Simulation summary

Crystal  Space group  System  Theory  Remark  Result  experiment
ordered NiGe$_{0.5}$Si$_{0.5}$  No. 11  -  DFT (PBE)  -  density of states N(E) averaged over approximately E$_{F}$ ± 0.2 eV 0.265 states/eV per atom  -
Fe3GaP  Pm-3m  -  WC  -  density of states N(E) averaged over approximately E$_{F}$ ± 0.2 eV 0.663 states/eV per atom; spin polarization ratio near the Fermi energy -23.98 %; largest local magnetic moment (spin contribution) 1.769 μB  -
Li$_{4}$RhH$_{4}$  No. 87  -  DFT (PBEsol)  -  density of states N(E) averaged over approximately E$_{F}$ ± 0.2 eV 0.137 states/eV per atom  -
FeCo$_{2}$Te$_{4}$  No. 12  pressure: 10 GPa  r2SCAN+rVV10  -  density of states N(E) averaged over approximately E$_{F}$ ± 0.2 eV 0.424 states/eV per atom; spin polarization ratio near the Fermi energy -9.48 %; largest local magnetic moment (spin contribution) 1.194 μB  -
Zr2CoCu  Pm  -0.75% uniaxial strain along [001]  r2SCAN meta-GGA  -  density of states N(E) averaged over approximately E$_{F}$ ± 0.2 eV 0.780 states/eV per atom; average Fermi velocity 2.544 10⁵ m/s  -
Sr$_{2}$TiFeO$_{6}$  No. 123  -  DFT (PBE)  -  density of states N(E) averaged over approximately E$_{F}$ ± 0.2 eV 0.259 states/eV per atom; spin polarization ratio near the Fermi energy -71.74 %; largest local magnetic moment (spin contribution) 2.399 μB  -
Pb$_{2}$AsPS$_{6}$  No. 12  -  DFT (PBEsol)  -  density of states N(E) averaged over approximately E$_{F}$ ± 0.2 eV 0.457 states/eV per atom  -
HfTiV$_{2}$N$_{4}$  No. 10  +3% isotropic strain within the (001) plane  DFT (PBE)  -  density of states N(E) averaged over approximately E$_{F}$ ± 0.2 eV 0.563 states/eV per atom  -
rhombohedral V$_{2}$O$_{3}$  -  -  DFT-LDA  doubtful  density of states N(E) averaged over approximately E$_{F}$ ± 0.2 eV 0.522 states/eV per atom; spin polarization ratio near the Fermi energy 1.80 %  -
Co3Pt2Cu3  P4mm  +1.8% shear strain between [001] and [110]  DFT-LDA  -  density of states N(E) averaged over approximately E$_{F}$ ± 0.2 eV 0.912 states/eV per atom; spin polarization ratio near the Fermi energy -51.61 %; largest local magnetic moment (spin contribution) 1.644 μB  -
CaZn2PSb  Pmmm  -  DFT (PBEsol)  doubtful  density of states N(E) averaged over approximately E$_{F}$ ± 0.2 eV 0.200 states/eV per atom  -
C15 RbBi$_{2}$  -  same cell size and shape as CsBi$_{2}$  r2SCAN meta-GGA  doubtful  density of states N(E) averaged over approximately E$_{F}$ ± 0.2 eV 0.656 states/eV per atom  -
Ti$_{4}$C$_{3}$N  No. 166  -  DFT (PBEsol)  -  density of states N(E) averaged over approximately E$_{F}$ ± 0.2 eV 0.206 states/eV per atom  -
MnFePtNi  No. 65  pressure: 3 GPa  r2SCAN meta-GGA  -  density of states N(E) averaged over approximately E$_{F}$ ± 0.2 eV 0.752 states/eV per atom; spin polarization ratio near the Fermi energy -5.99 %; largest local magnetic moment (spin contribution) 2.975 μB  -
Pd$_{3}$Ni$_{3}$GeSi$_{2}$  No. 174  +1% isotropic strain within the (0001) plane  DFT (PBEsol)  -  density of states N(E) averaged over approximately E$_{F}$ ± 0.2 eV 0.267 states/eV per atom  -
GdNi$_{5}$  No. 191  uniaxial [11$\bar{2}$0] strain of +3%  DFT (PBEsol)  -  density of states N(E) averaged over approximately E$_{F}$ ± 0.2 eV 1.135 states/eV per atom; spin polarization ratio near the Fermi energy -12.07 %; largest local magnetic moment (spin contribution) 6.869 μB; strain energy E$_{s}$ 6.581 meV/atom; uniaxial stress (tension positive) 5.154 GPa  -
Co$_{2}$Pt$_{3}$PdNi$_{2}$  No. 25  -  DFT-LDA  -  density of states N(E) averaged over approximately E$_{F}$ ± 0.2 eV 1.502 states/eV per atom; spin polarization ratio near the Fermi energy -64.93 %; largest local magnetic moment (spin contribution) 1.881 μB  -
cubic BaPbO3  Pm-3m  -  DFT (PBE)  doubtful  density of states N(E) averaged over approximately E$_{F}$ ± 0.2 eV 0.116 states/eV per atom  -
NbWSSe3  P3m1  -  DFT (PBE)  -  density of states N(E) averaged over approximately E$_{F}$ ± 0.2 eV 0.456 states/eV per atom  -
tetragonal Nb$_{4}$N$_{3}$  -  +3% isotropic strain within the (001) plane  LDA (VWN)  -  density of states N(E) averaged over approximately E$_{F}$ ± 0.2 eV 0.429 states/eV per atom  -
TaSi  No. 65  -  DFT (PBEsol)  -  density of states N(E) averaged over approximately E$_{F}$ ± 0.2 eV 0.407 states/eV per atom; average Fermi velocity 8.324 10⁵ m/s  -
HfZr2TiN4  Pmm2  +2% uniaxial strain along [100]  DFT (PBEsol)  -  density of states N(E) averaged over approximately E$_{F}$ ± 0.2 eV 0.284 states/eV per atom  -
BP  P-6m2  -  WC  -  density of states N(E) averaged over approximately E$_{F}$ ± 0.2 eV 0.303 states/eV per atom; average Fermi velocity 14.93 10⁵ m/s; energy difference ΔE with respect to the zincblende phase 1254 meV/atom  -
NbMoN2  P63/mmc  -  optB88-vdW  -  density of states N(E) averaged over approximately E$_{F}$ ± 0.2 eV 0.335 states/eV per atom  -
Ta  No. 229  -  DFT (PBEsol)  -  density of states N(E) averaged over approximately E$_{F}$ ± 0.2 eV 1.306 states/eV per atom; average Fermi velocity 6.127 10⁵ m/s; G$_{H}$ 70.35 GPa; Hill Young's modulus E$_{H}$ 189.8 GPa; elastic stiffness constant C$_{11}$ 291.1 GPa; elastic stiffness constant C$_{12}$ 168.4 GPa  shear modulus 69 GPa (annealed), Young's modulus 190 GPa (bcc, 293 K), C11 265 GPa (bcc, single crystal, 300 K, ultrasonic wave velocity), C12 157 GPa (bcc)
FeCoPtNi  Pmmm  -1.6% uniaxial strain along [001]  DFT (PBE)  -  density of states N(E) averaged over approximately E$_{F}$ ± 0.2 eV 0.693 states/eV per atom; spin polarization ratio near the Fermi energy -41.79 %; largest local magnetic moment (spin contribution) 2.883 μB  -
Hf2SSe2Te  P3m1  -1.2% biaxial strain in the (0001) plane  PBE+D3(BJ)  -  density of states N(E) averaged over approximately E$_{F}$ ± 0.2 eV 0.218 states/eV per atom; strain energy E$_{s}$ 3.129 meV/atom; ⟨σ$_{∥}$⟩ (tension positive) -1.661 GPa  -
B2 CoFe  No. 221  -  WC  -  density of states N(E) averaged over approximately E$_{F}$ ± 0.2 eV 0.821 states/eV per atom; average Fermi velocity 3.666 10⁵ m/s; spin polarization ratio near the Fermi energy -61.71 %; largest local magnetic moment (spin contribution) 2.724 μB  ordered moment 2.9 μB (for Fe)
PdNiPb  P4/nmm  on the lattice of PdNiGe  DFT (PBE)  -  density of states N(E) averaged over approximately E$_{F}$ ± 0.2 eV 0.224 states/eV per atom  -
Tl2OsCl3Br3  Fmm2  -  DFT (PBE)  -  density of states N(E) averaged over approximately E$_{F}$ ± 0.2 eV 0.492 states/eV per atom; spin polarization ratio near the Fermi energy -98.85 %; largest local magnetic moment (spin contribution) 1.064 μB  -
TiSi$_{2}$C$_{2}$Sn  No. 156  -  DFT (PBEsol)  -  density of states N(E) averaged over approximately E$_{F}$ ± 0.2 eV 0.429 states/eV per atom; largest local magnetic moment (spin contribution) 0.186 μB  -
PdAuSn$_{2}$  No. 164  -  LAK  -  density of states N(E) averaged over approximately E$_{F}$ ± 0.2 eV 0.343 states/eV per atom; average Fermi velocity 9.870 10⁵ m/s  -